Calculated properties

r²SCAN+rVV10 gives the band of the O-H stretch of hydrogen-bonded OH bonded to Si (one mode per cell) at the reacting site after the step O-Hf(C5H5)(OH)2* + H2O → O-Hf(OH)3* + CpH (earlier: HfCp(NMe2)3 binds at O-H and loses NMe2 as HNMe2, then H2O replaces the grafted group's NMe2 with OH, releasing HNMe2 (twice)) on hydroxylated (101) face of α-cristobalite SiO2 with 4.9 OH nm⁻² present as single silanols (1.6 nm² surface cell) (remark: such values missed their lab check in r2SCAN+rVV10; the product may have lower forms) a harm. freq. of 3142 cm-1 and a vibrational wavenumber in the harmonic approximation with hydrogen exchanged for deuterium of 2295 cm-1.